Computed values

With DFT-r2SCAN, we obtain for an O atom (bonded to 1 In, 1 Ga and 1 Zn; 3.84 Å from the defect) at interstitial H (charge +1; as a hydroxyl; nearest metals Ga at 2.4 Å, In at 2.5 Å, Zn at 2.8 Å, Ga at 2.9 Å and In at 3.4 Å) in amorphous oxide with a metal composition of In:Ga:Zn = 2:2:1 (remark: such values missed their lab check; a learned potential made the glass) a ¹⁷O quadrupole coupling constant (C_Q) of 4.71 MHz and an EFG asymmetry parameter η of 0.52.
With RPBE//rev-vdW-DF2, we obtain for CH3C(O)CHCCHC(a) → CH2C(O)CHCCHC(a) + H(a) on the Ru(0001) facet (remark: not checked against measurements) a reaction energy relative to isolated adsorbed species, without coadsorbate interactions of -0.10 eV.
Calculations on the band of the O-H stretch of OH bonded to three Hf (one mode per cell) at the reacting site after the step O-H* + HfCl4 → O-HfCl3* + HCl on (001) facet of monoclinic HfO<sub>2</sub> hydroxylated to 7.6 bridging OH sites per nm² (1.1 nm² cell) with DFT-PBEsol (remark: not checked against measurements; the product may have lower forms) yield an IR intensity per cell from the dynamic dipole normal to the surface of 0.1 km/mol.
Calculations on the reaction Cu(hfac)(cod)* → Cu(cod)* + hfac* on Cu(111) (cod: 1,5-cyclooctadiene, hfac: hexafluoroacetylacetonate) with harmonic transition-state theory on RPBE//rev-vdW-DF2 (remark: no saddle was found on the path; the reactant is unbound in this method, so this means little) yield a log10 k<sub>fwd</sub> (s⁻¹) at 200 °C of 1.8, a log10 k<sub>fwd</sub> (s⁻¹) at 300 °C of 3.8 and a log10 k<sub>fwd</sub> (s⁻¹) at 400 °C of 5.3.